Simulation summary

The reaction [C2H3O2]* + Hf(OtBu)4 → OtBu* + [C2H3O2]Hf(OtBu)3 (Hf(OtBu)4 = tetrakis(tert-butoxo)hafnium) at a full inhibitor layer of acetic acid (bound by AcOH + OH* → C2H3O2* + H2O; 3.4 per nm²) on a-SiO₂ with a surface OH coverage of 4.1 per nm² (1.45 nm² slab cell, gas phase at 10 Pa) was studied in transition-state theory on optB88-vdW//r2SCAN+rVV10 (remark: not checked against measurements; an unconfirmed saddle; one patch of a glass that a learned potential made; the slab has a lower form; with estimated vibrations), where its log10 of the net turnover frequency in s⁻¹ at 150 °C, neglecting competing reactions equals -1.1, its log10 of the net turnover frequency in s⁻¹ at 250 °C, neglecting competing reactions equals -2.0 and its log10 of the net turnover frequency in s⁻¹ at 350 °C, neglecting competing reactions equals -2.6.

The reaction Ru(PhEt)(Et-chd) → Ru(PhEt)* + Et-chd* (Ru(PhEt)(Et-chd) = (1-ethyl-1,4-cyclohexadiene)(ethylbenzene)ruthenium) at a full inhibitor layer of ethanol (bound by EtOH → C2H5O* + ½ H2; 5.7 per nm²) on pristine Ru(0001) (1.57 nm² slab cell, gas phase at 10 Pa) was studied in transition-state theory on r2SCAN+rVV10 (remark: not checked against measurements; from a constrained structure, not a true saddle; the final products' energy is unknown; the inhibitors move aside, over an unknown barrier; with estimated vibrations), where its log10 of the net turnover frequency in s⁻¹ at 150 °C, neglecting competing reactions equals -50.1, its log10 of the net turnover frequency in s⁻¹ at 250 °C, neglecting competing reactions equals -40.6 and its log10 of the net turnover frequency in s⁻¹ at 350 °C, neglecting competing reactions equals -34.1.

Within transition-state theory on optB88-vdW//r2SCAN+rVV10, the reaction Ru(tmm)(CO)3 → Ru(tmm)(CO)2* + CO* (Ru(tmm)(CO)3 = tricarbonyl(trimethylenemethane)ruthenium) at a full inhibitor layer of trimethoxy(propyl)silane (bound by Si(nPr)(OMe)3 → SiC5H13O2* + CH2O* + ½ H2; 2.0 per nm²) on pristine Mo(110) (1.54 nm² slab cell, gas phase at 10 Pa) (remark: not checked against measurements; from a constrained structure, not a true saddle; the inhibitors move aside, over an unknown barrier; the product can fall back, so it assumes a further step that takes 1 s; the top may be a constrained point on the way into the layer; with estimated vibrations) is found to have a log10 of the net turnover frequency in s⁻¹ at 150 °C, neglecting competing reactions of -7.1, a log10 of the net turnover frequency in s⁻¹ at 250 °C, neglecting competing reactions of -8.7 and a log10 of the net turnover frequency in s⁻¹ at 350 °C, neglecting competing reactions of -9.8.

Within transition-state theory on rev-vdW-DF2//r2SCAN+rVV10, the reaction HfCp(NMe2)3 → Hf(C5H5)(NMe2)2* + NMe2* (HfCp(NMe2)3 = (cyclopentadienyl)tris(dimethylamido)hafnium) at a full inhibitor layer of butylphosphonic acid (bound by BuPO3H2 → PC4H10O3* + ½ H2; 5.4 per nm²), less one molecule per cell, on bare W(110) (1.48 nm² cell, gas at 10 Pa) (remark: not checked against measurements; a surface atom is drawn up, over an unknown barrier; from a constrained structure, not a true saddle; the final products' energy is unknown; the inhibitors move aside, over an unknown barrier; the reference layer relaxed to a lower form; with estimated vibrations) is found to have a log10 of the net turnover frequency in s⁻¹ at 150 °C, neglecting competing reactions of -116.0, a log10 of the net turnover frequency in s⁻¹ at 250 °C, neglecting competing reactions of -95.2 and a log10 of the net turnover frequency in s⁻¹ at 350 °C, neglecting competing reactions of -81.1.